Computed values

formula & symmetry & case & functional & remark & result & lab value \\
\hline
VPt7 & Fm-3m & - & PBEsol+SOC & doubtful & net spin moment 0.14 μB per atom & - \\
LaAu$_{2}$Li$_{2}$ intermetallic & I4/mmm, No. 139 & - & r²SCAN+D3(BJ) & - & density of states within about 0.2 eV of the Fermi energy 0.456 states/eV per atom & - \\
ordered Ru$_{2}$Si$_{0.5}$Ge$_{0.5}$ & Pmn2$_{1}$, No. 31 & - & SevenNet-0 (machine-learned potential) & - & min. optical phonon freq. at Γ (imag. as negative) 59.00 cm-1 & - \\
copper mercury aluminum selenide (CuHgAlSe$_{3}$) & Cm, No. 8 & - & HSE06 hybrid DFT & - & crystallographic density D$_{x}$ 6.035 g/cc; average distance from each atom to its closest neighbor 2.435 Å; length of lattice vector a 13.55 Å; cell parameter along the b axis 4.057 Å; unit cell dimension c 5.861 Å; conventional-cell β 115.6 deg & - \\
L10 PdMn & P4/mmm, No. 123 & - & DFT-LDA & - & density of states within about 0.4 eV of the Fermi energy 0.516 states/eV per atom; max. atomic spin moment m$_{s}$ 3.604 μB & PdMn (CuAuI type, P4/mmm): ordered moment 4.4 μB (for Mn, 298 K, neutron diffraction) \\
μ-Ni$_{6}$Nb$_{7}$ & - & pressurized to 20 GPa & r2SCAN meta-GGA & - & volume change -7.732 % & - \\
Y$_{4}$SiPTeSe & P2/m, No. 10 & - & HSE06 hybrid DFT & - & density of states within about 0.4 eV of the Fermi energy 0.234 states/eV per atom & - \\
Nb$_{8}$Co intermetallic & I4/mmm, No. 139 & - & MACE-MPA-0 (machine-learned potential) & - & modulus of rigidity (Hill average) 38.17 GPa; VRH Young's modulus 107.3 GPa; c$_{11}$ 282.5 GPa; c$_{12}$ 143.7 GPa; c$_{13}$ 144.6 GPa; c$_{33}$ 268.0 GPa & - \\
CdB2C8N8 & P-3m1 & - & HSE06+D3(BJ) & - & computed direct band gap 7.442 eV & - \\
Bi$_{4}$SSe$_{3}$Te$_{2}$ & R3m, No. 160 & - & r²SCAN0 & - & computed band gap 1.86 eV & - \\
zirconium titanium nickel silicide (ZrTiNi$_{2}$Si$_{2}$) & R3m, No. 160 & - & DFT (PBEsol) & - & computed direct band gap 0.953 eV & - \\
Al$_{3}$In$_{4}$Sb$_{2}$As$_{5}$ & R3m, No. 160 & (10-10)-plane biaxial strain: -1.6% & PET-OMat-S (machine-learned potential) & - & cell volume per atom 28.2 Å³/atom & - \\
CrV$_{2}$S$_{4}$Se$_{2}$ & P3m1, No. 156 & (0001)-plane biaxial strain: +2.25%, cell clamped out of plane & r²SCAN-L & - & net spin moment 0.42 μB per atom & - \\
hafnium selenide (HfSe) & P6$_{3}$/mmc, No. 194 & - & PET-OMat-S (machine-learned potential) & - & ΔE$_{f}$ -1.07 eV atom⁻¹ & - \\
Hf$_{4}$TiMo intermetallic & Amm2, No. 38 & pressurized to 4 GPa & r2SCAN meta-GGA & - & length of lattice vector a 3.303 Å; cell parameter along the b axis 4.798 Å; unit cell dimension c 14.90 Å; crystallographic density D$_{x}$ 12.06 g/cc; average distance from each atom to its closest neighbor 2.826 Å; shortest Mo–X distance (X in the first shell) 2.699 Å & - \\
SiGe$_{4}$C$_{3}$ & I-42m, No. 121 & (100)-plane biaxial strain: +1.5% & GFN1-xTB (tight binding) & - & cell volume per atom 15.3 Å³/atom & - \\
barium lanthanum tantalum oxide (Ba$_{2}$LaTaO$_{6}$) & P2$_{1}$/c, No. 14 & (010)-plane biaxial strain: +2.4% & HSE06 hybrid DFT & - & computed band gap 5.01 eV & - \\
radium platinum chloride (RaPtCl$_{6}$) & R-3m, No. 166 & - & r2SCAN meta-GGA & doubtful & harmonic mean of the directional hole effective masses 2.797 m₀ & - \\
Zn$_{2}$PbHgS$_{3}$Se & Cm, No. 8 & keeping the CdHgZn$_{2}$S$_{3}$Se lattice & HSE06 hybrid DFT & - & computed direct band gap 2.224 eV; harmonic mean of the directional hole effective masses 0.786 m₀ & - \\
ytterbium indium oxide (YbIn$_{2}$O$_{4}$) & C2/m, No. 12 & - & r2SCAN meta-GGA & - & harmonic mean of the directional hole effective masses 1.675 m₀ & - \\
Cd$_{3}$HgSe$_{2}$Te$_{2}$ & R3m, No. 160 & - & PET-OMAD-S (machine-learned potential) & - & ΔE$_{f}$ -0.38 eV atom⁻¹ & - \\
Ni2W2Si3Ge & P4mm & - & PBEsol+DMFT & - & maximum long-time d-shell magnetic moment in the paramagnetic phase 0.054 μB; largest instantaneous d-electron local moment 0.971 μB; quasiparticle mass enhancement 1/Z 1.057 & - \\
FeZr$_{2}$Ga$_{2}$ intermetallic & P4/mbm, No. 127 & - & rSCAN & doubtful: it includes the strain energy of another functional's geometry & ΔE$_{f}$ -0.47 eV atom⁻¹ & - \\
cesium potassium gold antimonide (Cs$_{3}$K$_{2}$AuSb$_{2}$) & R-3m, No. 166 & - & DFT (PBEsol) & - & cell volume per atom 39.8 Å³/atom & - \\
Mn$_{2}$Ni$_{5}$Co intermetallic & P3m1, No. 156 & - & SevenNet-l3i5 (machine-learned potential) & - & c$_{44}$ 82.60 GPa; Poisson's ratio from the Hill-averaged bulk and shear moduli 0.349; isotropic aggregate V$_{P}$ 6.743 km/s; polycrystalline shear wave velocity 3.249 km/s; Θ$_{D}$ (elastic) 495.4 K & - \\
A15 CoV$_{3}$ & - & -2% uniaxial strain parallel to [001] & MEAM (force field) & - & strain energy per atom 2.627 meV atom⁻¹; uniaxial stress σ (positive in tension) -3.271 GPa & - \\
C$_{17}$H$_{15}$NO$_{4}$ & P1, No. 1 & - & B3LYP & - & computed band gap 3.69 eV & - \\
AlIn$_{5}$P$_{2}$As$_{4}$ & P4mm, No. 99 & -1% uniaxial strain parallel to [110] & WC & - & density of states within about 0.4 eV of the Fermi energy 0.449 states/eV per atom & - \\
cesium lithium rhodium fluoride (Cs$_{2}$LiRhF$_{6}$) & P-3m1, No. 164 & +1% uniaxial strain parallel to [11-20] & r2SCAN meta-GGA & - & strain energy per atom 0.031 meV atom⁻¹; uniaxial stress σ (positive in tension) 0.361 GPa & - \\
Zn$_{3}$CdS$_{2}$Se$_{2}$ & Pmm2, No. 25 & - & PET-MAD-S 1.6 (machine-learned potential) & - & ΔE$_{f}$ -0.89 eV atom⁻¹ & - \\
Al$_{4}$CdSb$_{4}$O & R3m, No. 160 & - & SevenNet-0 (machine-learned potential) & - & cell volume per atom 27.7 Å³/atom & - \\
CrNi6P & P4/mmm & - & DFT (PBEsol) & - & density of states within about 0.2 eV of the Fermi energy 1.068 states/eV per atom; spin polarization ratio near the Fermi energy 42.48 %; max. atomic spin moment m$_{s}$ 1.953 μB & - \\